Simulation summary

Formula; Symmetry; System; Theory; Ionization energy [eV]
RbLaSiS4; Pnma; (100)-oriented surface; r²SCAN; 4.3
C5H7ON3S·3H2O; P-1; (100)-oriented surface; r²SCAN+rVV10; 5.2
ordered GdGa0.125Al0.875O3; P-1; (021)-oriented surface; r²SCAN; 6.6
ordered Cu3Ta0.5Nb0.5Te4; P-4m2; (110)-oriented surface; r²SCAN+rVV10; 4.5
La4NiO8; Cmmm; (021)-oriented surface, no spin; r²SCAN+U+rVV10; 3.9
NiTiTeO6; P-31c; (0001)-oriented surface; r²SCAN+U; 7.3
stannite Cu2ZnGeSe4; I-42m; (001)-oriented surface; r²SCAN; 4.8
sulvanite Cu3NbTe4; -; (100)-oriented surface; r²SCAN; 4.6
Pb4Bi2Se7; R-3m; (0001)-oriented surface; r²SCAN; 5.8
LaScO3; R-3c; (10-14)-oriented surface; r²SCAN; 6.0
ordered Mg0.25Hg0.5Cd0.25S; I-42m; (001)-oriented surface; r²SCAN; 6.2
wolframite-type MgWO4; P2/c; (010) surface; r²SCAN+U; 7.3
LaRhS3; Pnma; (001)-oriented surface; r²SCAN; 4.9
CaCdO2; Pnma; (102)-oriented surface; r²SCAN; 4.2
RbKCO3; C2/c; (001)-oriented surface; r²SCAN; 3.2
K2SiAs2; Ibam; (010) surface; r²SCAN+rVV10; 2.7
MgInF5; C2/c; (010)-oriented surface; r²SCAN; 9.1
orthorhombic PbZrO3; -; (001)-oriented surface; r²SCAN; 5.3
Li2CaO2; P-3m1; (10-11)-oriented surface; r²SCAN; 4.3
K2(N3)Br; R-3m; (10-14)-oriented surface; r²SCAN; 5.5
Bi2SnS4; R-3m; (0001)-oriented surface; r²SCAN+rVV10; 6.2
vacancy-ordered double perovskite Rb2PdBr6; -; (111)-oriented surface; r²SCAN+rVV10; 6.3
ZrNCl; R-3m; (0001)-oriented surface; r²SCAN+D4; 6.9
SnTe; Pnma; (100)-oriented surface; r²SCAN+rVV10; 4.3